Simulation summary

Q: What does DFT-PBEsol give for ordered Ga₀.₆Al₀.₄P₀.₆As₀.₄ [Cm]?
A: The formation energy is -0.42 eV per atom.

Q: What does RPBE give for the zirconium titanium nickel silicide ZrTiNiSi₃ [Amm2] (remark: doubtful: it includes the strain energy of another functional's geometry)?
A: The formation energy is -0.49 eV per atom.

Task: estimate the WC result for ordered MgSe₀.₂₅S₀.₂₅Te₀.₅ [Pm] (remark: doubtful: it includes the strain energy of another functional's geometry).
Answer: formation energy -1.06 eV per atom

Task: estimate the DFT-PBE result for C1 N2 Ta3 [Amm2] (remark: doubtful: it includes the strain energy of another functional's geometry).
Answer: formation energy -1.03 eV per atom

Q: What does DFT-PBE give for the scandium indium tantalum oxide ScInTa₂O₈ [Cm] (remark: doubtful: it includes the strain energy of another functional's geometry)?
A: The formation energy is -2.66 eV per atom.

Task: estimate the DFT-PBEsol result for ordered MgSi₀.₅Ge₀.₅N₂ [Pc] (remark: doubtful: it includes the strain energy of another functional's geometry).
Answer: formation energy -1.00 eV per atom

Q: What does PBE+D3(BJ) give for ordered InTe₀.₅Se₀.₅ [R3m]?
A: The formation energy is -0.36 eV per atom.

Task: estimate the DFT (r2SCAN) result for 3C-GaP (remark: doubtful: it includes the strain energy of another functional's geometry).
Answer: formation energy -0.51 eV per atom
As measured, it has a formation enthalpy of -24.4 kcal/mol (sphalerite, 298 K, dissociation pressure).

Task: estimate the DFT-PBEsol result for Ge5 Hf1 N4 O6 [Cm].
Answer: formation energy -1.14 eV per atom

Task: estimate the rev-vdW-DF2 result for Ge4 Hf2 Si2 Ta1 [C222].
Answer: formation energy -0.38 eV per atom

Q: What does MACE-MPA-0 (machine-learned potential) give for ordered SnSi₁.₅Ge₀.₅C₂ [R3m]?
A: The formation energy is 0.41 eV per atom.

Q: What does DFT-PBEsol give for ordered Hf₀.₅Zr₀.₅O₂ [Pmmn]?
A: The formation energy is -3.59 eV per atom.